Simulation summary

crystal & symmetry & method & result \\
\hline
Ta$_{3}$NbV$_{2}$N$_{6}$ & P$\bar{6}$ & GGA-PBE & density ρ 10.48 g/cm^3; mean NN distance 2.060 Å; cell parameter a 5.146 Å; cell length c 5.673 Å; average distance between Nb and its 6 nearest neighbours 2.130 Å; average distance between V and its 6 nearest neighbours 2.125 Å \\
Nb2ZrTiO8 & I-42m & GGA-PBE & density ρ 5.753 g/cm^3; mean NN distance 1.968 Å; cell parameter a 5.007 Å; cell length c 10.43 Å; average distance between Nb and its 4 nearest neighbours 2.014 Å \\
YLu$_{3}$O$_{6}$ & Cm & r²SCAN & density ρ 9.144 g/cm^3; mean NN distance 2.216 Å; cell parameter a 13.12 Å; length of lattice vector b 3.588 Å; cell length c 6.218 Å; angle between the a and c axes of the conventional cell 118.3 ° \\
NaScAg$_{2}$AsP & P321 & GGA-PBE & density ρ 5.604 g/cm^3; mean NN distance 2.687 Å; cell parameter a 6.886 Å; cell length c 8.433 Å; average distance between As and its 9 nearest neighbours 2.843 Å; average distance between P and its 9 nearest neighbours 2.813 Å \\